[r2SCAN] MgPdC (space group P-3): volume = 14 A^3/atom
[r2SCAN+rVV10] bromellite (beryllium oxide): modulus of rigidity (G) = 167 GPa, modulus of elasticity = 403 GPa; vs experimental value: shear modulus 143 GPa (density 2.84 g/cm3, not fully dense), Young's modulus 345 GPa (sintered ceramic)
[r2SCAN] Mn2NiPtSi2 (space group Pmc21): FM stabilisation energy with both spin configurations on a common structure = 42.9 meV per magnetic atom, shift in FM stabilisation energy relative to antiparallel order for each 1% of volume expansion = -2.85 meV per magnetic atom, relative volume excess of the ferromagnetic state over the antiparallel spin state = -0.75 %, local moment size ratio m_FM/m_AFM = 0.98
[r2SCAN] LiMn2Ga (space group Fm-3m): maximum magnetic moment on an individual atom = 3.96 Bohr magnetons, net magnetization = 0.00 T, spin polarization ratio at the Fermi energy (absolute value) = 0.00 %, energy gain of the FM state over the most stable alternative spin configuration = -169 meV per magnetic atom
[r2SCANh] BeGa2S4 (space group I-4): volume = 19 A^3/atom
[PBEsol+DMFT at 600 K with a fixed double counting] Sc2Fe3Ge2Si3 (space group P4/mnc), double counting: fixed, kelvin: 600: proportion of states on the magnetic ions at the poorer edge of the DMFT band gap, defined as 0 if the gap is absent or set by a broad band = 0.00 %
[r2SCAN] Ba2Si5N8 (space group Pmn21), (100) facet: E_vac − E_VBM = 5.0 eV
[r2SCAN+rVV10] Tl2SnS3 (space group Pnma): ΔE_f = -0.5 eV/atom
[r2SCAN] TaSiAs (space group P4/nmm): K_0 = 169 GPa
[r2SCAN] Al2O3 (space group C2/m), (100) surface: E_vac − E_VBM = 7.1 eV
[r2SCAN+rVV10] ZrV2S5 (space group P-1): mass per unit volume = 3.76 g/cm3, E_hull (compound itself excluded from the hull) = 65 meV per atom, atomization energy per atom = 5.30 eV/atom
[r2SCAN+U] fingerite (Cu11V6O26): computed minimum vertical gap between the valence and conduction bands = 1.86 eV